Simulation summary

tetragonal VMgPCl (P4/mmm) | DFT (PBE) | density: 3.314 g/cm³ | mean distance to the nearest neighbour: 2.558 Å | lattice constant a: 3.725 Å | lattice constant c: 5.115 Å | mean distance from the Cl site to its 6 nearest neighbours: 2.609 Å